BeBaSiO4 (P63, hexagonal) | hybrid DFT (HSE06) | theoretical Eg (direct): 6.65 eV
MgGe(OH)6 (R-3) | HSE06+D3 | theoretical Eg (direct): 6.99 eV | volumetric mass density: 3.23 g/cm^3 | energy relative to competing phases: -4 meV/atom
ZrSnO3 (zirconium tin oxide) (Pca21, orthorhombic) | r²SCAN+rVV10 | theoretical Eg (direct): 2.14 eV
Ca2PdIrF8 (calcium palladium iridium fluoride) (P-1, triclinic) | hybrid DFT (HSE06) | theoretical Eg (direct): 1.67 eV | volumetric mass density: 4.87 g/cm^3
MoAgAsS (Pmn21) | hybrid DFT (HSE06) | theoretical Eg (direct): 0.62 eV
BeH(BH4) (C2221) | hybrid DFT (HSE06) | theoretical Eg (direct): 6.04 eV
ScIn3S6 (scandium indium sulfide) (P21/m, monoclinic) | r²SCAN+rVV10 | theoretical Eg (direct): 1.22 eV
BeBr2 (Pbcm) | rev-vdW-DF2 | theoretical Eg (direct): 4.47 eV
AcNbO4 (actinium niobium oxide) (P2/c, monoclinic) | hybrid DFT (HSE06) | theoretical Eg (direct): 5.25 eV
Sr2InAlO5 (strontium indium aluminum oxide) (Pbcn, orthorhombic) | DFT (r2SCAN) | theoretical Eg (direct): 2.99 eV
Hg3B2H8Te2 (C2, monoclinic) | hybrid DFT (HSE06) | theoretical Eg (direct): 3.28 eV
Tl2In2Se3 (thallium indium selenide) (P-62m, hexagonal) | HSE06+D3 | theoretical Eg (direct): 0.70 eV | theoretical band gap in the presence of spin-orbit coupling: 0.00 eV | volumetric mass density: 7.03 g/cm^3 | energy relative to competing phases: 19 meV/atom